First-principles data

Within r2SCAN+rVV10, the etch step H2O2(g) → H2O (near the surface, with no covalent bond to it) + O (on the site's neighbour Si and a further Si), with the surface's Si-Si parted (the first reaction of H2O2 near the Ge-Si back bond of (*Ge)(*Si)(*SiH)GeH) on Si<sub>0.5</sub>Ge<sub>0.5</sub>(100)-(2×1):H (one H per dimer atom) (near the site: one Si that starts bonded to Si at 2.34, Si at 2.36, Si at 2.39 and Ge at 2.40 Å, 1.22 nm² cell) (remark: one random arrangement of the alloy) is found to have a TS bond distance of the O–O bond cleaved in the reaction of 1.73 Å and a transition-state imaginary frequency ν‡ (lower limit) of 399 1/cm.